Simulation summary

Q: What does r2SCAN meta-GGA give for tetragonal Al2SiO5 in I41/amd, tetragonal (remark: the crystal is unstable)?
A: The exothermicity of the reaction with ice is 0.39 eV per molecule.

Task: estimate the HSE06 hybrid DFT result for tetragonal HgIn2SnP4 in I-4, tetragonal.
Answer: calculated E_g^dir 0.80 eV and theoretical density 5.48 g/cc

Task: estimate the r2SCAN+U result for monoclinic Ni4VO4(PO4)F2 in P21, monoclinic.
Answer: MFP above which phonons contribute half of κ_L at 300 K from the Boltzmann transport equation with r²SCAN+U 47.2 nm and four-phonon contribution to the total scattering rate of heat-carrying phonons at 300 K (BTE, r2SCAN+U) 5.8 %

Task: estimate the r2SCAN meta-GGA result for the (111) surface of Nb2Ni in P42/mnm.
Answer: surface energy γ 2.50 J/m²

Task: estimate the an independent-particle absorption spectrum (r2SCAN, shifted to HSE06's gap) result for K2CuCdSiAs3 in Pm.
Answer: calculated blueshift of the optical absorption onset from the electronic band gap 0.48 eV, Δn at 589 nm 1.641 and refractive index at 589 nm 3.22

Task: estimate the GGA-PBEsol result for ScTiB4 in Pmma.
Answer: modulus of rigidity 239 GPa and Young's modulus 533 GPa

When TaB2 (P6/mmm) is measured, the density is 12.6 g/cm³ (298 K) and the cohesive energy is 502.9 kcal/mol, or 7.269 eV per atom (derived from formation enthalpy at 298 K).
Task: estimate the r2SCAN meta-GGA result for tetragonal TaB2 in I41/amd, tetragonal.
Answer: theoretical density 12.32 g/cc, energy above the convex hull of competing phases 75 meV/atom, cohesion energy 7.45 eV per atom and total density of states (TDOS) at E_F 0.30 per eV per atom

Task: estimate the r2SCAN+D4 result for trigonal Bi2AlTe3 in P-3m1, trigonal.
Answer: formation enthalpy -0.27 eV per atom

Task: estimate the r2SCAN meta-GGA result for Zr8Ta3SbO26 in C2.
Answer: mean atomic volume 10.8 A^3/atom

Q: What does r2SCAN meta-GGA give for a (331)-oriented surface of cubic Sc2RuAl in Fm-3m, cubic?
A: The surface energy γ is 1.63 J/m².

Task: estimate the r2SCAN meta-GGA result for cubic BeRh2O4 in Fd-3m, cubic.
Answer: calculated E_g^dir 1.50 eV

Task: estimate the r2SCAN meta-GGA result for a (0001)-oriented surface of ilmenite-type ZnGeO3.
Answer: surface energy γ 0.62 J/m²

Q: What does r2SCAN+rVV10 give for a (0001)-oriented surface of rhombohedral TlLaS2 in R-3m, rhombohedral (remark: may be polar)?
A: The surface energy γ is 0.86 J/m².

Task: estimate the r2SCAN+U result for a (010)-oriented surface of columbite-type NiNb2O6.
Answer: surface energy γ 1.09 J/m²

Task: estimate the r2SCAN meta-GGA result for CaAl2N2 in P63/mmc.
Answer: modulus of rigidity 100 GPa and Young's modulus 243 GPa

Task: estimate the r2SCAN meta-GGA result for a (110)-oriented surface of tetragonal Cs7Lu3Ga4HfO16 in P-4, tetragonal.
Answer: surface energy γ 0.78 J/m²

Q: What does Boltzmann equation in r2SCAN+rVV10, with In's mass set to 69.7 give for orthorhombic InGa2N3 in Cmc21, orthorhombic (temperature: 300, mass of: In, mass: 69.7)?
A: The wave-like tunneling fraction of the lattice thermal conductivity at 300 K from the Boltzmann transport equation in r2SCAN with the mass of one element altered is 0.35 %, the four-phonon scattering fraction for heat-carrying modes at 300 K from the Boltzmann transport equation with r2SCAN and an altered atomic mass for one element is 4.6 %, the phonon mean free path at 50% cumulative lattice thermal conductivity at 300 K (BTE, r2SCAN, one element's mass changed) is 332.3 nm, the lattice thermal conductivity along the a axis at 300 K from the Boltzmann transport equation in r2SCAN with the atomic mass of one element changed is 102.81 W/(m·K), the b-axis lattice thermal conductivity at 300 K (BTE, r2SCAN) with the atomic mass of one element changed is 110.37 W/(m·K) and the c-axis lattice thermal conductivity at 300 K from the Boltzmann transport equation in r2SCAN with the atomic mass of one element altered is 105.85 W/(m·K).

Task: estimate the r2SCAN+rVV10 result for tetragonal CsCuHg5As4Se12 in I-4, tetragonal.
Answer: compression modulus 30 GPa

In experiments on PbTiO3 (P4mm), the thermal conductivity is 2 W/(m K) (single crystal).
Q: What does Boltzmann equation in r2SCAN give for tetragonal PbTiO3?
A: The relative coherence contribution to the lattice thermal conductivity at 300 K (BTE, r2SCAN) is 6.00 %, the κ_L anisotropy (max/min) at 300 K from the r²SCAN phonon BTE is 1.81, the lattice contribution to the thermal conductivity along the least conducting axis at 300 K, calculated by solving the BTE with the r²SCAN functional is 3.69 W/(m·K), the r2SCAN BTE mode-averaged phonon linewidth normalized by frequency at 300 K is 3.50 % and the Tr(κ_L)/3 (r2SCAN, T = 300 K) is 5.7 W/(m·K).

Q: What does r2SCAN, of the electrons alone, at long wavelengths give for orthorhombic BaSrZn2O4 in Amm2, orthorhombic?
A: The birefringence Δn is 0.078 and the RI is 2.002.

Task: estimate the r2SCAN meta-GGA result for a (11-1)-oriented surface of monoclinic BeAs2 in C2/c, monoclinic.
Answer: valence band maximum below the vacuum level 4.92 eV

Q: What does r2SCAN meta-GGA give for tetragonal MnAlSi in P4/nmm, tetragonal (temperature: 300, grain: 20)?
A: The largest principal value of the r2SCAN BTE lattice thermal conductivity tensor at 300 K is 42.39 W/(m·K), the isotopically pure average lattice thermal conductivity at 300 K (r2SCAN, BTE) is 37.87 W/(m·K), the r2SCAN BTE 4ph share of heat-carrying phonon scattering at T = 300 K is 6.0 %, the mean free path above which phonons carry half of the heat at 300 K (Boltzmann transport, r²SCAN) is 33.2 nm, the κ_ph,a (300 K, r2SCAN BTE) is 42.39 W/(m·K) and the component of the lattice thermal conductivity tensor along b at 300 K (DFT-r2SCAN, BTE) is 42.39 W/(m·K).

Task: estimate the r2SCAN+rVV10 result for the (112) surface of Mg4Cu3AgSb4 in I-4c2 (remark: may be polar).
Answer: surface energy γ 0.85 J/m²

Task: estimate the r2SCAN+rVV10 result for monoclinic CaHf3S6 in C2/m, monoclinic.
Answer: compression modulus 57 GPa